DFT-r2SCAN predicts that Ba7Cu3 (P63mc) has a magnetization M of 0.0 μB/atom.